## Rb4TlNi3F12 (space group Im-3m)
r²SCAN+U results
ΔEf: -2.54 eV per atom

## RbTlSiTeSe2 (space group C2/m)
r²SCAN+rVV10 results
ΔEf: -0.72 eV per atom

## C9H9NO2 (space group P-1)
r²SCAN+rVV10 results
ΔEf: -0.25 eV per atom

## Li7FeO5F (space group P1)
r²SCAN+U results
ΔEf: -2.06 eV per atom

## Sr3Mg2In (space group P-3m1)
r²SCAN results
ΔEf: -0.23 eV per atom

## C18H16F4N2 (space group P-1)
r²SCAN+rVV10 results
ΔEf: -0.22 eV per atom

## BaMnCm2S5 (space group I4/mcm)
r²SCAN results
ΔEf: -2.06 eV per atom

## MnPt3 (space group Cmmm)
r²SCAN results
ΔEf: -0.46 eV per atom

## Y2N (space group R-3m)
r²SCAN+rVV10 results
ΔEf: -1.28 eV per atom

## C3H8ClNO2 (space group P21/c)
r²SCAN+rVV10 results
ΔEf: -0.55 eV per atom

## CH6Br3MnP (space group P1)
r²SCAN+rVV10 results
ΔEf: -0.50 eV per atom

## La2Ni3Ga6 (space group P-62m)
r²SCAN results
ΔEf: -0.52 eV per atom

## Au4Al (space group Cmmm)
r²SCAN results
ΔEf: -0.19 eV per atom

## LaRhGa6 (space group P4/mmm)
r²SCAN results
ΔEf: -0.60 eV per atom

## YMg2Pd4Al (space group R-3m)
r²SCAN results
ΔEf: -0.79 eV per atom

## Sr5Mg3 (space group P4/mmm)
r²SCAN results
ΔEf: -0.03 eV per atom